Simulation summary

We ran r²SCAN+rVV10 on beryllium selenide (space group P-3m1) and found that its V<sub>zz</sub> at the Be nucleus is 0.10 ×10²¹ V/m², its EFG asymmetry parameter η at the Be site is 0.00, its modulus of the beryllium nuclear quadrupole coupling e²Qq/h is 0.127 MHz, its highest NQR transition frequency for Be is 0.064 MHz, its V<sub>zz</sub> at the Se nucleus is 0.56 ×10²¹ V/m² and its EFG asymmetry parameter η at the Se site is 0.00. When Ir<sub>4</sub>MnLa<sub>2</sub>As<sub>3</sub> (space group P-4m2) is calculated with DFT-r2SCAN, the d<sub>NN</sub>(Ir–As) is 2.44 angstrom, the d<sub>NN</sub>(Mn–Ir) is 2.49 angstrom and the d<sub>NN</sub>(La–As) is 3.22 angstrom.